Calculated properties

When amorphous Si75Ba25 oxynitride with 21% N is calculated with r2SCAN+rVV10 (remark: a learned potential made the glass), the density is 3.430 g/cm³, the Young's modulus is 74.5 GPa, the mean coordination of the cations is 4.86, the mean bond length is 2.117 Å and the formation energy is -2.66 eV/atom.
When a-Si₀.₈₅Al₀.₁₅O₀.₇₃₃N₀.₇₉₄ is calculated with r2SCAN (remark: a learned potential made the glass), the static dielectric constant is 7.35.
We ran r2SCAN on Co₈₅Ga₅B₁₀ amorphous alloy (at.%) (remark: a learned potential made the glass) and found that its density is 8.617 g/cm³, its mean coordination is 12.3, its mean bond length is 2.459 Å and its formation energy is 0.0683 eV/atom.
We ran r2SCAN with HSE06's shift on a-Ge₃₇As₁₂Se₅₁ (at.%) (remark: a learned potential made the glass; this method failed a lab check: Tauc gap, between like materials) and found that its computed Tauc gap is 1.23 eV.
We ran r2SCAN+rVV10 on a-Al₀.₄₉Zr₀.₃₁Hf₀.₂O₁.₁₀₈N₀.₄₃₁ (remark: a learned potential made the glass) and found that its density is 5.550 g/cm³, its Young's modulus is 155 GPa, its mean coordination of the cations is 5.21, its mean bond length is 2.015 Å and its formation energy is -2.85 eV/atom.
When a-(Al₂O₃)₀.₈₅₂(SrO)₀.₁₄₈ is calculated with r2SCAN with HSE06's shift (remark: a learned potential made the glass), the computed Tauc gap is 5.38 eV and the refractive index at 633 nm is 1.676.
We ran r2SCAN+rVV10 on a-In₂₀Ge₃₀Te₅₀ (at.%) (remark: a learned potential made the glass) and found that its density is 5.697 g/cm³, its Young's modulus is 29.0 GPa, its mean coordination is 3.25, its mean bond length is 2.786 Å and its formation energy is -0.0937 eV/atom.
We ran r2SCAN+rVV10 on a-C₅₈H₄₂ (1.895 g/cc) (remark: a learned potential made the glass) and found that its Young's modulus is 140 GPa, its mean coordination is 3.38, its mean bond length is 1.469 Å, its formation energy is 0.151 eV/atom and its pressure is 8.8 GPa.
When a-Zr₀.₆₄Hf₀.₁₆Al₀.₁₂Si₀.₀₈O₁.₂₀₃N₀.₄₉₁ is calculated with r2SCAN+rVV10 (remark: a learned potential made the glass), the density is 5.880 g/cm³, the Young's modulus is 150 GPa, the mean coordination of the cations is 5.77, the mean bond length is 2.090 Å and the formation energy is -2.95 eV/atom.
We ran r2SCAN with HSE06's shift on amorphous Ge40Se52Te8 (remark: a learned potential made the glass; this method failed a lab check: Tauc gap, between like materials) and found that its computed Tauc gap is 1.04 eV.
We ran r2SCAN+rVV10 on a-(SiO₂)₀.₇₅₈(B₂O₃)₀.₂₄₂ (remark: a learned potential made the glass) and found that its density is 2.114 g/cm³, its Young's modulus is 46.7 GPa, its mean coordination of the cations is 3.60, its mean bond length is 1.537 Å and its formation energy is -2.82 eV/atom.
We ran r2SCAN+rVV10 on a-(SnO₂)₀.₅₄(ZnO)₀.₃₅(HfO₂)₀.₁₁ (remark: a learned potential made the glass) and found that its density is 6.662 g/cm³, its Young's modulus is 111 GPa, its mean coordination of the cations is 5.38, its mean bond length is 2.048 Å and its formation energy is -1.94 eV/atom.